Computed values

Compound & Space group & System & Method & Remark & Net moment [μB per atom] \\
\hline
rhombohedral Al1 O3 Ti1 & R$\bar{3}$, #148 & +1.5% (0001) biaxial strain & mBEEF & - & 0.20 \\
Ru$_{4}$IrCo intermetallic & P3m1 & - & LDA & - & 0.21 \\
FeIrNiAl intermetallic & Pmmm & - & WC & - & 0.87 \\
Mn$_{2}$Se$_{3}$ (manganese selenide) & R-3 & - & HSE06 & - & 0.00 \\
RhCo$_{3}$Ni$_{2}$Ga$_{6}$ intermetallic & I4/mmm & in the RhCo$_{3}$Ni$_{2}$Al$_{6}$ lattice & HISS & doubtful & 0.38 \\
MnCoPd$_{2}$Ni$_{8}$ intermetallic & I4mm & - & r2SCAN & - & 1.00 \\
AgMnSi (silver manganese silicide) & P4/nmm & - & r2SCAN & - & 0.75 \\
VCo$_{5}$Ga$_{6}$ intermetallic & Immm & +2% biaxial strain parallel to (010) & PBEsol & - & 0.25 \\
Sr$_{3}$RuFe$_{2}$O$_{9}$ (strontium ruthenium iron oxide) & P-3m1 & - & r2SCAN & - & 0.76 \\
Ba$_{4}$CuO$_{5}$ (barium copper oxide) & I4/m & in the Ca$_{4}$CuO$_{5}$ lattice & HSE06 & - & 0.10 \\
Fe$_{5}$Ga$_{2}$Pb intermetallic & I4/mmm & - & r2SCAN & - & 1.50 \\
Ce$_{2}$NOCl & P3m1 & - & PBEsol+SOC & - & 0.38 \\
Cu2FeAlO4 & P-3m1 & - & PBEsol & - & 0.13 \\
MnFe$_{14}$Si (manganese iron silicide) & Cmmm & uniaxial strain ε = +2.25% along [100] & SOGGA & - & 1.85 \\
Rb2KCrI6 & P-3m1 & - & HSE06 & - & 0.30 \\
Ti$_{2}$VS$_{2}$Se$_{4}$ & P3m1 & in the Nb$_{2}$VS$_{2}$Se$_{4}$ lattice & mBEEF & - & 0.11 \\
LiMgFeO$_{3}$ (lithium magnesium iron oxide) & Imm2 & - & SCAN & - & 0.00 \\
VSe$_{2}$ (vanadium selenide) & P-3m1 & (10-10)-layered antiferromagnetic order & vdW-DF-C09 & doubtful & 0.00 \\
CrTiNbN$_{3}$ (chromium titanium niobium nitride) & I4mm & - & LDA & not the ground state & 0.31 \\
Ir5Co & Amm2 & spins up-up-down-down & AM05 & - & 0.00 \\
CrPt intermetallic & Pmma & -3% biaxial strain parallel to (001) & PBEsol+SOC & - & 0.00 \\
Sc$_{2}$MnCo$_{3}$ intermetallic & Cmmm & - & PBEsol & - & 0.75 \\
Ba$_{2}$SrFeO$_{6}$ (barium strontium iron oxide) & Fm-3m & - & optB88-vdW & - & 0.40 \\
AgNaVF$_{6}$ (silver sodium vanadium fluoride) & F-43m & - & PBEsol & - & 0.11 \\